DFT results

r2SCAN predicts that an O atom (bonded to 3 In and 1 Zn; 3.33 Å from the defect) at an O vacancy (charge +2; the missing O was bonded to 2 In and 1 Zn; nearest metals In at 2.2 Å, Zn at 2.5 Å, Ga at 2.9 Å, In at 3.4 Å and Zn at 3.5 Å) in amorphous InGaZnO4 cooled from the melt at 3 K/ps (remark: not checked against measurements; a learned potential made the glass; without the cell's charged background, about 0.2 eV higher per unit of positive charge; with the core hole its sign may differ) has an O 1s XPS binding energy shift (initial-state approximation) referenced to the mean of all O sites in the defect-free film of -0.09 eV and an initial-state oxygen 1s core-electron binding energy minus that of the same atom without the defect of 0.25 eV.